DFT (PBEsol) gives a neutral N interstitial in rhombohedral Nb₃ZrMg₄N₈ (R3̄m, rhombohedral) (32 atoms per supercell) an electronic density of states near the Fermi level (within about 0.4 eV) of 0.264 states/eV per atom.
r2SCAN meta-GGA gives a neutral Yb-site vacancy (site 3 of 3) in hexagonal Au₃Yb₇ (P6₃mc, hexagonal) (40 atoms per supercell) (remark: doubtful: the average over energy may be far from the value at the Fermi level itself, and can even change the other way) an electronic density of states near the Fermi level (within about 0.4 eV) of 6.649 states/eV per atom.
r2SCAN meta-GGA gives Sb replacing Ge in D03 Fe₃Ge (substitution level 1/8) an electronic density of states near the Fermi level (within about 0.4 eV) of 0.776 states/eV per atom, a degree of spin polarisation around EF of -50.65 %, a total magnetic moment per cell of 57.64 Bohr magnetons and a maximum local spin moment of 2.753 Bohr magnetons.
HSE06 hybrid DFT gives orthorhombic Al₄Cu₃PdLa₂ (C222, orthorhombic) an electronic density of states near the Fermi level (within about 0.4 eV) of 0.548 states/eV per atom.
WC gives C replacing S (4-fold site) in hexagonal Nb₃S₄ (P6₃/m, hexagonal) (x_C = 12.5%) an electronic density of states near the Fermi level (within about 0.4 eV) of 0.429 states/eV per atom.
HSE06 hybrid DFT gives Y replacing Sr in hexagonal Sr₂Ba₃Sb₃ (P6₃/mcm, hexagonal) (substitution level 1/12) an electronic density of states near the Fermi level (within about 0.4 eV) of 0.379 states/eV per atom.
OFR2 predicts that neutral interstitial B in orthorhombic Al₃Cu₄Ag (Pmma, orthorhombic) (32 atoms per supercell) has an electronic density of states near the Fermi level (within about 0.4 eV) of 0.220 states/eV per atom.
HSE06 hybrid DFT predicts that a neutral Pt-on-V antisite in VRuCoPt (Pmmm) (32-atom cell) has an electronic density of states near the Fermi level (within about 0.4 eV) of 0.503 states/eV per atom.
HSE06 hybrid DFT predicts that Ta substituting for Nb in NbW2Mo (Fm-3m) (25% Ta) has an electronic density of states near the Fermi level (within about 0.4 eV) of 0.349 states/eV per atom.
DFT (PBEsol) gives Si replacing Al in tetragonal AlCu₂Pt (I4̄m2, tetragonal) (substitution level 1/8) an electronic density of states near the Fermi level (within about 0.4 eV) of 0.343 states/eV per atom.
r2SCAN+rVV10 gives a neutral Fe-site vacancy in monoclinic FeZr₂Si₂ (C2/m, monoclinic) (30 atoms per supercell) an electronic density of states near the Fermi level (within about 0.4 eV) of 0.568 states/eV per atom.
DFT-LDA gives Pd substituting for Mo (site 1 of 2) in δ-MoN (P63mc) (1 in 16) an electronic density of states near the Fermi level (within about 0.4 eV) of 0.407 states/eV per atom.
DFT (PBEsol) predicts that S substituting for As (next to 4 Ti) in Ba2Ti2Fe2As4O (Fmmm) (1 in 12) has an electronic density of states near the Fermi level (within about 0.4 eV) of 0.658 states/eV per atom.
r2SCAN meta-GGA gives a neutral Mg vacancy (site 1 of 5) in Mg14InSn (P4/mmm) (32-atom cell) (remark: doubtful) an electronic density of states near the Fermi level (within about 0.4 eV) of 0.363 states/eV per atom.
HSE12s predicts that a neutral Cu vacancy (site 4 of 4) in AuCu7Sn8 (P-3m1) (48-atom cell) has an electronic density of states near the Fermi level (within about 0.4 eV) of 0.294 states/eV per atom.
DFT-LDA gives orthorhombic Cu₂CaO₃ (Pmmn, orthorhombic) an electronic density of states near the Fermi level (within about 0.4 eV) of 0.274 states/eV per atom.
DFT (PBEsol) predicts that Pd replacing Ti in orthorhombic TiNb₂HfO₈ (Cmm2, orthorhombic) (substitution level 1/4) has an electronic density of states near the Fermi level (within about 0.4 eV) of 0.410 states/eV per atom, a total magnetic moment per cell of 0.000 Bohr magnetons and a maximum local spin moment of 0.000 Bohr magnetons.
DFT (PBEsol) gives Ta substituting for Nb in Sc3NbO (R-3m) (1 in 7) an electronic density of states near the Fermi level (within about 0.4 eV) of 1.060 states/eV per atom.
r2SCAN meta-GGA predicts that Te replacing In in tetragonal indium bismuthide (P4/nmm, tetragonal) (substitution level 1/16) has an electronic density of states near the Fermi level (within about 0.4 eV) of 0.300 states/eV per atom.
DFT (PBEsol) gives trigonal Cu₂Ir (P3̄m1, trigonal) an electronic density of states near the Fermi level (within about 0.4 eV) of 0.668 states/eV per atom.
HSE06 hybrid DFT gives Al replacing As (site 2 of 2) in monoclinic Sc₈As₃Se₄ (C2/m, monoclinic) (substitution level 1/6) an electronic density of states near the Fermi level (within about 0.4 eV) of 0.369 states/eV per atom.
r2SCAN meta-GGA gives a neutral Ga-on-Co antisite in Mg2Co3Ga (R-3m) (24-atom cell) an electronic density of states near the Fermi level (within about 0.4 eV) of 0.433 states/eV per atom, a degree of spin polarisation around EF of -19.10 %, a total magnetic moment per cell of 15.86 Bohr magnetons and a maximum local spin moment of 1.703 Bohr magnetons.
HISS gives Sc substituting for Zr in ZrNi2Si2 (I4/mmm) (1 in 5) an electronic density of states near the Fermi level (within about 0.4 eV) of 0.364 states/eV per atom.
DFT-LDA gives cubic Mg₆Sb₂N (Fm3̄m, cubic) an electronic density of states near the Fermi level (within about 0.4 eV) of 0.415 states/eV per atom.
DFT (PBEsol) gives rutile VO2 (P42/mnm) an electronic density of states near the Fermi level (within about 0.4 eV) of 0.548 states/eV per atom, a degree of spin polarisation around EF of 69.02 % and a maximum local spin moment of 1.015 Bohr magnetons.
DFT (PBEsol) gives Pb replacing Ga (12-fold site) in orthorhombic Al₈Ga₃La₃ (Immm, orthorhombic) (substitution level 1/9) an electronic density of states near the Fermi level (within about 0.4 eV) of 0.384 states/eV per atom.
r2SCAN meta-GGA gives neutral Hf on the Pt site in monoclinic Pt₂SnHfSe₈ (C2/m, monoclinic) (24 atoms per supercell) an electronic density of states near the Fermi level (within about 0.4 eV) of 0.175 states/eV per atom.
r2SCAN meta-GGA gives tetragonal NbHfBa₂O₆ (I4/mmm, tetragonal) an electronic density of states near the Fermi level (within about 0.4 eV) of 0.249 states/eV per atom.
r2SCAN meta-GGA gives Ga replacing Ge (next to 1 C) in orthorhombic Ge₅Si₉C₂ (Pmm2, orthorhombic) (substitution level 1/20) an electronic density of states near the Fermi level (within about 0.4 eV) of 0.075 states/eV per atom.
r2SCAN meta-GGA predicts that a neutral Ga-site vacancy (13-fold site) in rhombohedral Ga₄NiRh₂La (R3̄m, rhombohedral) (32 atoms per supercell) has an electronic density of states near the Fermi level (within about 0.4 eV) of 0.429 states/eV per atom.
r2SCAN meta-GGA predicts that orthorhombic Ag₆Cu₂Ti (Immm, orthorhombic) has an electronic density of states near the Fermi level (within about 0.4 eV) of 0.555 states/eV per atom, a degree of spin polarisation around EF of 29.35 % and a maximum local spin moment of 1.294 Bohr magnetons.
r2SCAN meta-GGA predicts that a neutral Ag-on-Mg antisite in Mg3Y3IrAgCu (P3) (27-atom cell) has an electronic density of states near the Fermi level (within about 0.4 eV) of 0.706 states/eV per atom.